DFT results

| Crystal | Space group | System | Method | Result |
|---|---|---|---|---|
| rhombohedral COS (carbonyl sulfide) | R3m | ε$_{biax}$ = +2% in the (10-10) plane | rVV10 | energy relative to the unstrained cell 1.058 meV/atom; mean in-plane stress, positive in tension 0.388 GPa |
| monoclinic SiO$_2$ (silica) | Cc | biaxially strained by +1.5% in the (001) plane, cell otherwise fixed | non-SCC DFTB (tight binding) | energy relative to the unstrained cell 1.579 meV/atom; mean in-plane stress, positive in tension 1.165 GPa |
| orthorhombic WSnO$_4$ | Pnna | sheared by +1.5% between the [001] and [100] axes | PET-OMAD-S+D3(BJ) (machine-learned potential) | energy relative to the unstrained cell 0.601 meV/atom; shear stress 0.912 GPa |
| trigonal Hg$_3$Zn$_3$Se$_4$Te$_2$ | P3m1 | ε_[0001] = -4.5%, uniaxial | r2SCAN | energy relative to the unstrained cell 13.00 meV/atom; uniaxial stress, positive in tension -3.150 GPa |